First-principles data

DFT (r2SCAN) run on Au3ZnSb2 (space group I4/mmm) finished: imaginary part of the interband dielectric function at 0.5 eV = 95, imaginary part of the interband dielectric function at 0.75 eV = 48, imaginary part of the interband dielectric function at 1 eV = 34, imaginary part of the interband dielectric function at 1.25 eV = 31, imaginary part of the interband dielectric function at 1.5 eV = 31, imaginary part of the interband dielectric function at 2 eV = 16
DFT (r2SCAN) run on Mg2Ag8Sn (space group C2/m) finished: imaginary part of the interband dielectric function at 3 eV = 6.0, imaginary part of the interband dielectric function at 5 eV = 3.2
r2SCAN+rVV10 run on Ag5Br4Cl2 (space group C2/m) finished: imaginary part of the interband dielectric function at 3 eV = 0.39, imaginary part of the interband dielectric function at 5 eV = 2.9
DFT (r2SCAN) run on MgTaIr2 (space group Pmmm) finished: imaginary part of the interband dielectric function at 3 eV = 17, imaginary part of the interband dielectric function at 5 eV = 14
DFT (r2SCAN) run on PrCrGe3 (space group P63/mmc) finished: imaginary part of the interband dielectric function at 3 eV = 21, imaginary part of the interband dielectric function at 5 eV = 11
DFT (r2SCAN) run on TaNbWMo3 (space group P21/m) finished: imaginary part of the interband dielectric function at 3 eV = 20, imaginary part of the interband dielectric function at 5 eV = 21
DFT (r2SCAN) run on Ti3Ir2Sn3 (space group P-62m) finished: imaginary part of the interband dielectric function at 3 eV = 21, imaginary part of the interband dielectric function at 5 eV = 10
DFT (r2SCAN) run on Ni8Zn (space group I4/mmm) finished: imaginary part of the interband dielectric function at 3 eV = 11, imaginary part of the interband dielectric function at 5 eV = 5.8
DFT (r2SCAN) run on Tm4Rh7Ge6 (space group Im-3m) finished: imaginary part of the interband dielectric function at 0.5 eV = 48, imaginary part of the interband dielectric function at 0.75 eV = 31, imaginary part of the interband dielectric function at 1 eV = 17, imaginary part of the interband dielectric function at 1.25 eV = 15, imaginary part of the interband dielectric function at 1.5 eV = 19, imaginary part of the interband dielectric function at 2 eV = 29
DFT (r2SCAN) run on VP2 (space group C2/m) finished: imaginary part of the interband dielectric function at 0.5 eV = 27, imaginary part of the interband dielectric function at 0.75 eV = 18, imaginary part of the interband dielectric function at 1 eV = 15, imaginary part of the interband dielectric function at 1.25 eV = 16, imaginary part of the interband dielectric function at 1.5 eV = 16, imaginary part of the interband dielectric function at 2 eV = 16
DFT (r2SCAN) run on Sc3HfPt2 (space group Pmc21) finished: imaginary part of the interband dielectric function at 3 eV = 9.9, imaginary part of the interband dielectric function at 5 eV = 11
DFT (r2SCAN) run on Y3RhIr2Al2Sn (space group Amm2) finished: imaginary part of the interband dielectric function at 3 eV = 16, imaginary part of the interband dielectric function at 5 eV = 8.6
DFT (r2SCAN) run on Zr4Ag5 (space group I4/mmm) finished: imaginary part of the interband dielectric function at 0.5 eV = 60, imaginary part of the interband dielectric function at 0.75 eV = 51, imaginary part of the interband dielectric function at 1 eV = 38, imaginary part of the interband dielectric function at 1.25 eV = 33, imaginary part of the interband dielectric function at 1.5 eV = 26, imaginary part of the interband dielectric function at 2 eV = 24
DFT (r2SCAN) run on Ni2Rh2Zn3 (space group C2/m) finished: imaginary part of the interband dielectric function at 0.5 eV = 75, imaginary part of the interband dielectric function at 0.75 eV = 63, imaginary part of the interband dielectric function at 1 eV = 50, imaginary part of the interband dielectric function at 1.25 eV = 36, imaginary part of the interband dielectric function at 1.5 eV = 28, imaginary part of the interband dielectric function at 2 eV = 19
DFT (r2SCAN) run on cubic europium titanate finished: imaginary part of the interband dielectric function at 3 eV = 0.31, imaginary part of the interband dielectric function at 5 eV = 7.4
DFT (r2SCAN) run on MgZrTi2 (space group P4mm) finished: imaginary part of the interband dielectric function at 0.5 eV = 65, imaginary part of the interband dielectric function at 0.75 eV = 43, imaginary part of the interband dielectric function at 1 eV = 44, imaginary part of the interband dielectric function at 1.25 eV = 47, imaginary part of the interband dielectric function at 1.5 eV = 45, imaginary part of the interband dielectric function at 2 eV = 25